DFT results

Q: What does DFT-r2SCAN give for a Ga atom (bonded to 5 O; to 4 O without the defect; 3.79 Å from the defect) at an O vacancy holding one H (charge -1; as H on metal; the missing O was bonded to 1 In and 2 Ga; nearest metals In at 1.5 Å, Ga at 1.7 Å, Ga at 2.7 Å, Ga at 3.5 Å and In at 3.7 Å) in amorphous In-Ga oxide (In:Ga = 1:1) (remark: such values missed their lab check; a learned potential made the glass; metals trap two of the electrons, and in HSE06 such forms are almost never as stable as charge +1)?
A: The ⁷¹Ga C_Q is -10.0 MHz and the η (EFG) is 0.19.

Q: What does r²SCAN ΔSCF on r²SCAN+rVV10 geometries give for a surface In atom (bonded to 3 P, and to O of the adsorbate; 0.5 Å below the adsorbate-free surface's top heavy atom) beside intact adsorbed MeOH on bare InP(110) (coverage 0.68 per nm²) (remark: its lab check passed, but had no case like this; its calibration, in a metal, may not carry over)?
A: The In 3d5/2 core ionization energy (relative to the vacuum level of the surface with no adsorbate, calibrated using one experimental peak) is 449.33 eV.